Simulation summary

Q: What does r²SCAN+rVV10 with HSE06 band edges give for Al vacancy in In3AlSb4 (space group I-42m)?
A: The charge-state transition level (2-/3-) referenced to the VBM is 0.58 eV and the charge-state transition level (2-/3-) under the CBM is 0.25 eV.

Q: What does r²SCAN give for a (01-12)-oriented rhombohedral Ag2NiCr3Se8 surface (space group R-3m) (Ag termination above 2 Se)?
A: The work function φ is 5.28 eV.

Q: What does CCSD(T) embedded in RPA+ give for Zn migration by the interstitial mechanism in In2O3 (bixbyite, charge +2) (remark: this method missed its lab check)?
A: The 3D migration barrier is 0.51 eV.

Task: estimate the r²SCAN with HSE06 band edges result for Zn vacancy in BaZnP2O7 (space group P-1) (in the growth that favours it most).
Answer: charge-state +1 formation energy (EF at the VB maximum) 3.07 eV, charge-state 0 formation energy (EF at the VB maximum) 3.99 eV, charge-state -1 formation energy (EF at the VB maximum) 4.36 eV and charge-state -2 formation energy (EF at the VB maximum) 6.98 eV

Task: estimate the r²SCAN+rVV10 result for a (001)-oriented monoclinic ordered Sr3BiAs0.5P0.5 surface (space group P2_1/c) (half a layer of Sr2Bi2 termination above 2 Sr).
Answer: ESS − EV (filled surface states) 0.45 eV, bulk CBM minus lowest unoccupied surface-state energy 0.22 eV and mean of the two principal surface stresses (tension positive) 0.0 N/m

Task: estimate the r²SCAN result for a (10-14)-oriented rhombohedral ScIn(BO3)2 surface (space group R-3) (half a layer of O termination above half a layer of O and ScInB2O2).
Answer: surface energy σ 0.95 J/m^2

Q: What does DD-RSH-CAM give for a vacancy on the O sublattice in tetragonal Ca4AsPO (space group I4mm) (remark: further charges may be stable)?
A: The charge-state transition level (2+/+) referenced to the VBM is 0.28 eV, the charge-state transition level (2+/+) under the CBM is 2.06 eV, the charge-state transition level (+/0) referenced to the VBM is 1.52 eV and the charge-state transition level (+/0) under the CBM is 0.82 eV.

Task: estimate the r²SCAN result for a (001)-oriented tetragonal Heusler Rh2FeSn surface (half a layer of FeSn termination above 2 Rh).
Answer: displacement of surface iron atoms away from the middle of the slab -0.41 Å and displacement of surface tin atoms away from the middle of the slab -0.17 Å

Task: estimate the r²SCAN with HSE06 band edges result for Ta at an interstitial site in monoclinic HfO2.
Answer: unpaired electron number in the q = +5 state 0.00, unpaired electron number in the q = +4 state 1, unpaired electron number in the q = +2 state 1, unpaired electron number in the q = +1 state 0.00, unpaired electron number in the q = 0 state 1 and unpaired electron number in the q = -1 state 0.00

Q: What does r²SCAN give for a (001)-oriented tetragonal RuIn3 surface (space group P4_2/mnm) (In termination above In and, on the other side, RuIn termination above In)?
A: The mean surface excess energy per unit area is 1.29 J/m^2 and the mean direction-averaged surface stress (tensile positive) is 0.9 N/m.

Task: estimate the HSE result for Nb substituting for W in rhombohedral Y6WO12 (space group R-3) (remark: further charges may be stable).
Answer: charge-state transition level (+/-) referenced to the VBM 0.73 eV and charge-state transition level (+/-) under the CBM 3.80 eV

Q: What does r²SCAN give for orthorhombic TiMoN2 (space group Pmmn)?
A: The ΔEf is -1.19 eV per atom.

Task: estimate the r²SCAN with HSE06 band edges result for S vacancy in Sr2P2S6 (space group P21/c) (site 4e at 0.36 0.5 0.26) (remark: further charges may be stable).
Answer: unpaired electron number in the q = +2 state 0.00, unpaired electron number in the q = +1 state 1 and unpaired electron number in the q = 0 state 0.00

Task: estimate the RPA+ on r²SCAN's orbitals result for Si hopping between interstitial positions in zinc-blende BAs (2+ charge state) (remark: In r2SCAN a form with the displaced host atom further from the guest, or the host further rearranged, lies up to 0.8 eV below the lowest compact form; this method missed its lab check).
Answer: 3D migration barrier 1.49 eV

Task: estimate the r²SCAN+rVV10 result for a (110)-oriented tetragonal Tl2CdGeTe4 surface (space group I-42m) (half a layer of Tl termination above Te, from the bulk band edges).
Answer: IP 4.30 eV

Task: estimate the HSE result for a (001)-oriented monoclinic AlNbO4 surface (space group C2/m) (2 O termination above Al, from the bulk band edges).
Answer: IP 8.32 eV

Q: What does HSE give for O vacancy in Sr2MgTeO6 (space group C2/m) (site 8j at 0.02 0.26 0.28) (remark: further charges may be stable)?
A: The charge-state transition level (2+/+) referenced to the VBM is 2.06 eV, the charge-state transition level (2+/+) under the CBM is 2.52 eV, the charge-state transition level (+/0) referenced to the VBM is 2.17 eV and the charge-state transition level (+/0) under the CBM is 2.41 eV.

Q: What does r²SCAN with HSE06 band edges give for H at an interstitial site in orthorhombic MgSeO4 (space group Pnma) (in equilibrium with the phases into which the crystal would decompose)?
A: The charge-state +1 formation energy (EF at the VB maximum) is -1.67 eV, the charge-state 0 formation energy (EF at the VB maximum) is 1.61 eV and the charge-state -1 formation energy (EF at the VB maximum) is 5.00 eV.

Task: estimate the r²SCAN result for the (110) surface of ZnCN2 (space group I-42d) (ending in N over C, from the bulk band edges).
Answer: electron affinity 3.03 eV

Task: estimate the r²SCAN+rVV10 result for a random substitutional alloy of Sc2Te2.25S0.75 (space group Fddd).
Answer: E_mix 36.7 meV per atom, regular-solution interaction parameter 0.327 eV per shared site, density ρ 4.85 g/cm^3 and relative volume deviation from Vegard's law 0.4 %

Task: estimate the r²SCAN+rVV10 result for the (110) surface of Tl3NbSe4 (space group I-43m) (ending in half a plane of Tl over Se).
Answer: displacement of surface thallium atoms away from the middle of the slab -0.45 Å

Task: estimate the DD-RSH-CAM result for a native Ag interstitial in orthorhombic Ag3PS4 (space group Pmn2_1).
Answer: charge-state transition level (+/-) referenced to the VBM 2.06 eV and charge-state transition level (+/-) under the CBM 0.61 eV

Q: What does r²SCAN give for a (0001)-oriented hexagonal BaSn3 surface (space group P6_3/mmc) (BaSn3 termination above BaSn3)?
A: The mean of the two principal surface stresses (tension positive) is 0.3 N/m.

Task: estimate the HSE result for a complex of In substituting for Ga and F substituting for N in GaN.
Answer: total magnetization for charge state q = +2 0 μ_B and total magnetization for charge state q = 0 0 μ_B